First-principles data

* (100) orthorhombic Zn$_{2}$Ca$_{2}$Sr surface in No. 65, t$_{film}$ = 4.4 Å: HSE06 (remark: doubtful: it includes the strain energy of another functional's geometry) surface energy 0.57 J/m²
* Ti2Te3 in C2/m, (100) surface, 12.0 Å film: MS-B86bl (remark: doubtful: it includes the strain energy of another functional's geometry) surface energy 0.06 J/m²
* (100) tetragonal Al$_{4}$InSb$_{5}$ surface in No. 119, t$_{film}$ = 4.4 Å: HISS+SOC (remark: doubtful: it includes the strain energy of another functional's geometry) surface energy 0.53 J/m²
* (100) orthorhombic potassium monophosphide surface in No. 19, t$_{film}$ = 9.0 Å: PBEsol surface energy 0.42 J/m²
* (110) tetragonal Pd$_{2}$ZrSr surface in No. 123, t$_{film}$ = 9.6 Å: r2SCAN+SOC (remark: doubtful: it includes the strain energy of another functional's geometry) surface energy 0.88 J/m²
* (010) monoclinic GaInTe$_{3}$ surface in No. 9, t$_{film}$ = 6.4 Å: PBEsol surface energy 0.28 J/m²
* (11-20) rhombohedral Au$_{6}$SrGe surface in No. 166, t$_{film}$ = 17.1 Å: PBEsol surface energy 0.90 J/m²
* (010) monoclinic Zn$_{3}$MgSSe$_{3}$ surface in No. 8, t$_{film}$ = 6.0 Å: r2SCAN+D4 surface energy 0.56 J/m²
* (100) tetragonal PdRh$_{2}$Si$_{2}$ surface in No. 127, t$_{film}$ = 13.8 Å: r2SCAN+D3(BJ)-ATM (remark: doubtful: it includes the strain energy of another functional's geometry) surface energy 2.42 J/m²
* (100) tetragonal Ca$_{2}$SrBaSb$_{2}$O surface in No. 107, t$_{film}$ = 4.8 Å: r2SCAN+rVV10 surface energy 0.85 J/m²
* (10-11) rhombohedral In$_{4}$Ni$_{2}$Mg surface in No. 166, t$_{film}$ = 11.1 Å: r²SCAN surface energy 0.90 J/m²
* CsCrSe2 in R-3m, (11-20) surface, 9.6 Å film: PBEsol surface energy 0.41 J/m²
* (100) tetragonal RhCaSiN surface in No. 129, t$_{film}$ = 3.9 Å: HSE06 (remark: doubtful: it includes the strain energy of another functional's geometry) surface energy 1.32 J/m²
* (001) tetragonal barium orthogermanate surface in No. 139, t$_{film}$ = 19.4 Å: r²SCAN surface energy 0.38 J/m²
* CsIrS2 in P63/mmc, (11-20) surface, 3.8 Å film: r²SCAN surface energy 0.45 J/m²
* (110) tetragonal Pd$_{5}$Zr$_{3}$ surface in No. 123, t$_{film}$ = 7.3 Å: r²SCAN surface energy 1.54 J/m²